Computed values

Q: What does HSE06 on r2SCAN geometries give for an O atom (neighbours Ga at 1.87 Å (which has 4 O), Ga at 1.91 Å (3 O), In at 2.12 Å (5 O); 3.0 Å from the defect) at an O vacancy (charge 0; the missing O was bonded to 1 In, 1 Ga and 1 Zn; nearest metals Ga at 1.5 Å, Zn at 1.7 Å, In at 2.1 Å, Ga at 2.8 Å and Ga at 3.3 Å) in amorphous InGaZnO4 with a low mass density of 5.53 g cm⁻³ (remark: such values missed their lab check; a learned potential made the glass)?
A: The quadrupole coupling C_Q of ¹⁷O is 6.45 MHz and the field-gradient asymmetry η is 0.11.

Q: What does r2SCAN give for an O atom (bonded to 1 In, 1 Ga and 2 Zn at 1.91 to 2.12 Å) in amorphous In-Ga-Zn-O (In:Ga:Zn = 3:1:2) (defect-free, melt-quenched sample 3) (remark: such values missed their lab check; a learned potential made the glass)?
A: The quadrupole coupling C_Q of ¹⁷O is 2.65 MHz and the field-gradient asymmetry η is 0.53.